Calculated properties

DFT (PBEsol) gives SrSnSO6 (P312) a G_Hill of 51.36 GPa, an isotropic Young's modulus in the Voigt–Reuss–Hill (VRH) scheme of 133.6 GPa, a c11 of 250.3 GPa, a c12 of 126.2 GPa and a c13 of 53.73 GPa.